Computed values

Crystal  Space group  Method  Remark  Mixing enthalpy with respect to C2/c Na2TiO3 and C2/c Na2SnO3 [meV atom⁻¹]
Na4TiSnO6 (sodium titanium tin oxide)  C2, No. 5  r2SCAN+D3(BJ)  doubtful: it includes the strain energy of another functional's geometry  23.07
Na8Ti3SnO12 (sodium titanium tin oxide)  C2, No. 5  HSE06  doubtful: it includes the strain energy of another functional's geometry  14.30